Computed values

Within r²SCAN with the gap of HSE06, with independent particles, ZnRuO4 (space group P2/c, No. 13) is found to have an optical constant k of the film at 193 nm of 1.19, a real part of the film's complex refractive index at 193 nm of 2.18 and a thickness for OD 3 at 193 nm of 88 nm.

Within r²SCAN, with independent particles, MnRhGe4 (space group I4/mcm, No. 140) is found to have an optical constant k of the film at 193 nm of 2.67, a real part of the film's complex refractive index at 193 nm of 1.30 and a thickness for OD 3 at 193 nm of 41 nm.

Ca3Bi4 (space group Cmcm) was studied in r²SCAN+rVV10, with independent particles, where its optical constant k of the film at 193 nm equals 1.93, its real part of the film's complex refractive index at 193 nm equals 1.07 and its thickness for OD 3 at 193 nm equals 58 nm.

Within r²SCAN, with independent particles, RhGa2 (space group Fm-3m, No. 225) is found to have an optical constant k of the film at 193 nm of 1.63 and a real part of the film's complex refractive index at 193 nm of 1.77.

Within r²SCAN, with independent particles, IrO2 (space group Pa-3) is found to have an optical constant k of the film at 193 nm of 1.86 and a real part of the film's complex refractive index at 193 nm of 2.51.

La2PdCu (space group Amm2, No. 38) was studied in r²SCAN, with independent particles, where its optical constant k of the film at 193 nm equals 1.68 and its real part of the film's complex refractive index at 193 nm equals 1.03.

Within r²SCAN+U with the gap of HSE06, with independent particles, SrCu2O3 (space group Cmmm) is found to have an optical constant k of the film at 193 nm of 0.61 and a real part of the film's complex refractive index at 193 nm of 1.77.

La2MgIn8 (space group P4/mmm) was studied in r²SCAN, with independent particles, where its optical constant k of the film at 193 nm equals 1.96, its real part of the film's complex refractive index at 193 nm equals 0.58 and its thickness for OD 3 at 193 nm equals 60 nm.

ScTi3N4 (space group Cmmm, No. 65) was studied in r²SCAN, with independent particles, where its optical constant k of the film at 193 nm equals 1.89 and its real part of the film's complex refractive index at 193 nm equals 2.35.

laitakarite (Bi4Se3) (space group R-3m, No. 166) was studied in r²SCAN+rVV10, with independent particles, where its optical constant k of the film at 193 nm equals 1.36 and its real part of the film's complex refractive index at 193 nm equals 0.82.

Mg2Cu3Si (space group P63/mmc, No. 194) was studied in r²SCAN, with independent particles, where its optical constant k of the film at 193 nm equals 1.89 and its real part of the film's complex refractive index at 193 nm equals 0.91.

V3Fe3C (space group Fd-3m) was studied in r²SCAN, with independent particles, where its optical constant k of the film at 193 nm equals 2.32 and its real part of the film's complex refractive index at 193 nm equals 1.39.

Within r²SCAN+rVV10, with independent particles, LiPrIn2 (space group Fm-3m, No. 225) is found to have an optical constant k of the film at 193 nm of 1.47, a real part of the film's complex refractive index at 193 nm of 0.95 and a thickness for OD 3 at 193 nm of 77 nm.

Within r²SCAN, with independent particles, CaIrGa (space group Pnma) is found to have an optical constant k of the film at 193 nm of 1.39 and a real part of the film's complex refractive index at 193 nm of 1.38.

MgZrAg (space group P4/nmm, No. 129) was studied in r²SCAN, with independent particles, where its optical constant k of the film at 193 nm equals 1.83, its real part of the film's complex refractive index at 193 nm equals 1.09 and its thickness for OD 3 at 193 nm equals 61 nm.

Within r²SCAN, with independent particles, Sr2CoScAsO3 (space group P4/nmm, No. 129) is found to have an optical constant k of the film at 193 nm of 1.18, a real part of the film's complex refractive index at 193 nm of 2.29 and a thickness for OD 3 at 193 nm of 88 nm.

Within r²SCAN+U with the gap of HSE06, with independent particles, Sr4Mn3O10 (space group Cmce, No. 64) is found to have an optical constant k of the film at 193 nm of 1.00 and a real part of the film's complex refractive index at 193 nm of 1.97.

Within r²SCAN with the gap of HSE06, with independent particles, 3C-carborundum is found to have an optical constant k of the film at 193 nm of 0.51 and a real part of the film's complex refractive index at 193 nm of 3.73.

Within r²SCAN, with independent particles, ScTaPt6 (space group P4/mmm, No. 123) is found to have an optical constant k of the film at 193 nm of 2.12 and a real part of the film's complex refractive index at 193 nm of 1.34.

Ni7Al (space group Fm-3m, No. 225) was studied in r²SCAN, with independent particles, where its optical constant k of the film at 193 nm equals 2.00 and its real part of the film's complex refractive index at 193 nm equals 1.33.

Within r²SCAN, with independent particles, Ti2WGa (space group P4/mmm, No. 123) is found to have an optical constant k of the film at 193 nm of 2.78, a real part of the film's complex refractive index at 193 nm of 1.31 and a thickness for OD 3 at 193 nm of 39 nm.

SnSi3 (space group P-4m2, No. 115) was studied in r²SCAN with the gap of HSE06, with independent particles, where its optical constant k of the film at 193 nm equals 2.78, its real part of the film's complex refractive index at 193 nm equals 0.97 and its thickness for OD 3 at 193 nm equals 40 nm.

Au3Pb (space group Pm-3m, No. 221) was studied in r²SCAN, with independent particles, where its optical constant k of the film at 193 nm equals 1.73 and its real part of the film's complex refractive index at 193 nm equals 1.13.

Na2Er2B2SeO10 (space group P21/c, No. 14) was studied in r²SCAN with the gap of HSE06, with independent particles, where its optical constant k of the film at 193 nm equals 0.16 and its real part of the film's complex refractive index at 193 nm equals 1.84.

Ta4Co2C (space group Fd-3m) was studied in r²SCAN, with independent particles, where its optical constant k of the film at 193 nm equals 2.20, its real part of the film's complex refractive index at 193 nm equals 1.69 and its thickness for OD 3 at 193 nm equals 49 nm.

Within r²SCAN+rVV10, with independent particles, Ca4YTe5 (space group I4/mmm, No. 139) is found to have an optical constant k of the film at 193 nm of 1.94 and a real part of the film's complex refractive index at 193 nm of 1.92.

Within r²SCAN, with independent particles, AuGe4 (space group Ccce, No. 68) is found to have an optical constant k of the film at 193 nm of 2.24 and a real part of the film's complex refractive index at 193 nm of 0.89.

Within r²SCAN, with independent particles, Ni3Al7 (space group Im-3m, No. 229) is found to have an optical constant k of the film at 193 nm of 2.31, a real part of the film's complex refractive index at 193 nm of 0.89 and a thickness for OD 3 at 193 nm of 49 nm.

Within r²SCAN+D4, with independent particles, LaHg2 (space group P6/mmm, No. 191) is found to have an optical constant k of the film at 193 nm of 1.43 and a real part of the film's complex refractive index at 193 nm of 0.76.

Within r²SCAN+U with the gap of HSE06, with independent particles, vanadium(III) sulphate (V2(SO4)3) (space group P21/c, No. 14) is found to have an optical constant k of the film at 193 nm of 0.27 and a real part of the film's complex refractive index at 193 nm of 1.94.

HfZr2O (space group Pnna, No. 52) was studied in r²SCAN+rVV10, with independent particles, where its optical constant k of the film at 193 nm equals 1.91, its real part of the film's complex refractive index at 193 nm equals 1.44 and its thickness for OD 3 at 193 nm equals 57 nm.

Ca3Zr2O7 (space group Cmcm, No. 63) was studied in r²SCAN with the gap of HSE06, with independent particles, where its optical constant k of the film at 193 nm equals 0.45 and its real part of the film's complex refractive index at 193 nm equals 2.76.